Simulation summary

crystal, space group, case, theory, remark, result
tetragonal BaNbMnAs₂, I-4m2, "(100) slab, 8.0 Å thick layer", PBEsol, -, highest spin moment of any atom 3.050 Bohr magnetons
1T-SnSe2, P-3m1, "Al substituting for Sn, 1 in 9", PBE+D3(BJ), -, computed HOMO-LUMO gap 0.000 eV
monoclinic NbZrS₂Te₂, P2/m, "two-dimensional structure, 2-layer stack", optB88-vdW, "doubtful: the k-mesh, or the interpolation on it, may be too coarse", D(E) averaged from about 0.2 eV below to about 0.2 eV above EF 0.609 states/eV per atom
Mg3ZnF8, Immm, -, PBEsol, -, B0 101 GPa